First-principles data

A surface O atom (bonded to H and 2 La, and to Al of the adsorbate; 0.2 Å above the adsorbate-free surface's top heavy atom) beside the adsorbed product of the step O-H* + AlMe3 → O-AlMe2* + CH4 on (0001)-oriented hexagonal La2O3 with a hydroxylated surface carrying 10.0 OH sites per nm² (0.83 nm⁻² coverage) was studied in r²SCAN ΔSCF on r²SCAN+rVV10 geometries (remark: its lab check passed, but had no case like this; one of several forms of this termination; the surface is metastable, as it has a lower form; the substrate's O line converged slowly; the product may have lower forms), where its O 1s BE shift from the substrate line (initial-state part only) equals 1.72 eV.